crystal; symmetry; system; theory; remark; result
(CH₃)₃CNH₂ on Ir(111) with 1.9 hfac nm⁻² preadsorbed; -; 1.61 nm² cell, hfac: hexafluoroacetylacetonate; r2SCAN+rVV10//rev-vdW-DF2; "the same calculation in rev-vdW-DF2 missed its lab check on clean surfaces; the clean surface's cell may differ in width"; adsorption energy difference from the bare surface (positive if weaker) -0.54 eV
nitrided SiO2 on the polar faces of 4H-SiC; -; "C atom (bonded to 1 O at 1.47 Å and 3 Si at 1.93 to 1.98 Å; 2.5 Å from the defect's centre; 0.6 Å into the 4H-SiC from the interface at the C face (000-1) of 4H-SiC) at interstitial H (charge +1; 2.3 Å into the 4H-SiC from the interface at the C face (000-1) of 4H-SiC) in a stack"; PBEsol ΔSCF on HSE06 geometries; "atoms' shifts narrowly missed their lab check; one small model of the interface"; screening part of the defect-induced C 1s core-level shift (same atom, with vs. without the defect) -0.02 eV
adsorbed CH₃ on IrAl(110) (mixed Al/Ir termination, PF₃ precoverage 2.9 nm⁻²); -; slab area 1.02 × 10⁻¹⁴ cm² per cell; optB88-vdW//rev-vdW-DF2; the same calculation in rev-vdW-DF2 missed its lab check on clean surfaces; "adsorption energy, with more negative values meaning stronger binding -2.02 eV; adsorption energy difference from the bare surface (positive if weaker) -0.03 eV"
the transition state for diffusion of F into the Cu(100) surface; -; the most weakly bound atom of an adsorbed layer of 5.1 F atoms/nm² (3 per cell), with the others left on the surface, between its most stable site on the surface and that 2.15 to 4.3 Å deep; rev-vdW-DF2; the saddle leads to a state with another adatom moved; "maximum host displacement Δr_max due to all F atoms in the cell 1.22 angstrom; energy cost of the host-lattice distortion caused by all F atoms in the cell together 2.47 eV"
elementary step SiHCl₃* → SiHCl₂* + Cl* on tetragonal WSi₂(112) (Si termination) with CO pre-adsorbed at 9.6 per nm²; -; slab area 1.24 × 10⁻¹⁴ cm² per cell; harmonic transition-state theory on r2SCAN+rVV10//rev-vdW-DF2; "the same calculation in rev-vdW-DF2 missed its lab check on clean surfaces' barriers; the layer has a lower arrangement that the search missed; the surface itself rearranges; counts from the reactant's rearranged layer; the top may be too high, as its layer is in a higher form than the reactant's; the search may have missed a lower arrangement of the layer; may include a further rebuilding of the surface; the layer is metastable"; log10 of the reactive sticking coefficient at 300 °C, neglecting site blocking by the layer -11.4
non-crystalline In-Ga oxide of metal composition In:Ga = 1:5; -; "O atom (bonded to 4 Ga; to 3 Ga without the defect; 3.50 Å from the defect) at an O vacancy with one H 3.2 Å away (charge -1; as H on metal; the missing O was bonded to 3 Ga; the metals nearest to the vacant site are Ga at 1.6 Å, In at 1.8 Å, Ga at 2.1 Å, Ga at 3.1 Å and Ga at 3.4 Å)"; LAK on r2SCAN geometries; "such values missed their lab check; a learned potential made the glass; metals trap two of the electrons, and in HSE06 such forms are almost never as stable as charge +1"; ¹⁷O quadrupolar coupling constant C_Q 2.41 MHz
amorphous In-Zn oxide (In:Zn = 5:1); -; "nearest metal to an H on metal at an O vacancy holding one H (charge -1; with two electrons trapped on metals)"; LAK on r2SCAN geometries; "such values missed their lab check, which had only other elements; a learned potential made the glass; most sites may ionize in a larger cell; some sites aren't minima in HSE06; most sites are probably less stable than at charge +1"; "mean abs(C_Q) of ¹¹⁵In over 11 sites where the atom is In 294 MHz; min. absolute ¹¹⁵In QCC (C_Q, 11 In sites) 152 MHz; upper end of the range of ¹¹⁵In C_Q magnitudes at 11 indium sites 425 MHz; spread (1 s.d.) in the absolute value of the nuclear quadrupole coupling constant C_Q of ¹¹⁵In among 11 sites where the atom is indium 101 MHz; size of the quadrupole coupling C_Q of ¹¹⁵In, mean over the 7 sites where it's bonded to 4 O and 1 H 322 MHz; size of the quadrupole coupling C_Q of ¹¹⁵In, mean over the 3 sites where it's bonded to 5 O and 1 H 186 MHz"
a-InGaZnO₄ (cooling rate 270 K/ps); -; "O atom (neighbours Ga at 1.84 Å (which has 4 O), Zn at 2.02 Å (4 O), In at 2.03 Å (4 O); 3.01 Å from the defect) at an O vacancy (charge 0; the missing O was bonded to 1 In and 2 Zn; nearest metals Zn at 1.7 Å, Zn at 1.7 Å, In at 2.5 Å, Ga at 3.6 Å and Zn at 3.6 Å), 1 eV broadening, energies calibrated against the measured ZnO peak"; r2SCAN with a full core hole; "such values missed their lab check; a learned potential made the glass"; location of the 5th of 5 maxima in the O K-edge absorption cross-section 545.7 eV
alpha-cristobalite SiO₂ (101) surface carrying 4.9 × 10¹⁴ single silanols/cm²; -; band of the O-H stretch of hydrogen-bonded OH bonded to Si (one mode per cell) at the reacting site before the step O-HfCl3* + tBuOH → O-HfCl2(OtBu)* + HCl (earlier: HfCl4 binds at O-H and loses Cl as HCl), computational cell 1.6 nm² in area; PBEsol; not checked against measurements; infrared intensity per cell for polarization perpendicular to the surface 140 km/mol
amorphous mixed oxide of indium, gallium and zinc in the atomic proportions 1:4:1; -; Ga atom (bonded to 4 O at 1.81 to 1.89 Å) (the 3rd highest in coupling of 4 such), sample 3, generated by quenching, no defect introduced; r2SCAN with semicore states; "such values missed their lab check; a learned potential made the glass"; ⁷¹Ga quadrupole coupling constant (C_Q) 14.9 MHz
one S atom on free-standing monolayer h-BN with a 21.8° tilt grain boundary of pentagons and heptagons containing B–B bonds; -; after relaxation the defect differs on its two sides, one called upper; HSE06-D3(BJ) on r2SCAN+rVV10 geometries; "r2SCAN+rVV10 missed the one such barrier measured; bonds of the sheet break open; a lower site may be missing; the atom probably desorbs more easily than it passes; partly strain, at r2SCAN+rVV10's lattice constant"; "penetration barrier from the landing site, approaching from above 4.87 eV; activation energy for crossing the sheet upward from its landing site 4.05 eV"
o-HfO₂; Pca2₁, #29; vacancy–Sr defect pair (v_O–Sr_Hf), charge +1, spin 1/2, on the O site with 3 Hf at a mean 2.10 Å, about C1 symmetry, nucleus: Hf with 8 O at 2.05 to 2.81 Å, 2.81 Å from the atom with the most spin; DD-PBE0 on HSE06 geometries; "this charge is never the stable one; the electron may be partly the host's own; the isotropic part lacks core polarization"; "Hf-177 isotropic HFCC -8.51 MHz; dipolar ¹⁷⁷Hf hyperfine coupling constant T (A∥ = a_iso + 2T) -0.35 MHz"
SiO₂ film on the Si(111) substrate; -; "Si atom (bonded to 3 O at 1.62 to 1.65 Å and 1 Si at 2.33 Å; 1.5 Å from the defect's centre; 1.7 Å into the amorphous SiO2 from the interface) at an O vacancy (charge 0; 2.5 Å into the amorphous SiO2 from the interface) in a stack"; r2SCAN ΔSCF on HSE06 geometries; "atoms' shifts narrowly missed their lab check; one small model of the interface; the frozen core made Si's shifts 12% too large in test molecules; includes this model's interface dipole"; Si 2p core-level shift relative to the mean binding energy inside defect-free Si 2.74 eV
amorphous Ga-Zn oxide (Ga:Zn = 1:1); -; "Ga atom (bonded to 4 O; 2.93 Å from the defect) at an O vacancy (charge +2; the missing O was bonded to 1 Ga and 2 Zn; nearest metals Ga at 2.3 Å, Zn at 2.4 Å, Zn at 2.9 Å, Ga at 2.9 Å and Ga at 3.1 Å)"; r²SCAN; "such values missed their lab check; a learned potential made the glass"; "⁷¹Ga quadrupole coupling constant (C_Q) 6.0 MHz; quadrupolar asymmetry parameter ηQ 0.83"
gaseous TiH2Cl2; -; name: dichlorodihydridotitanium; binary-encounter-Bethe (BEB) theory on G0W0 levels//ωB97X-D3(BJ); not checked against measurements; "σ_max (total electron-impact ionization) 11.1 Å²; electron energy E_max at peak ionization cross section 70 eV"
excess Pd atom in non-crystalline TaB₂; -; largest-void insertion with ionic relaxation, mean of the per-site values; PBEsol on r2SCAN geometries; "not checked against measurements; a learned potential made the glass; the glass settled further at some sites"; E_sol vs. bulk Pd 0.41 eV